DFT results

When unstrained La3NbO7 (phase not stated) is measured, the band gap is 3.9 eV (powder). Calculations on La3NbO7 in Cmcm (+2.4% uniaxial strain along [100], other dimensions held) with HSE06@PBE yield a theoretical band gap E_g of 4.8 eV.

With rev-vdW-DF2, we obtain for a sheet of Re2VS4Se2 a density of states within about 0.2 eV of the Fermi energy of 0.388 states/eV per atom.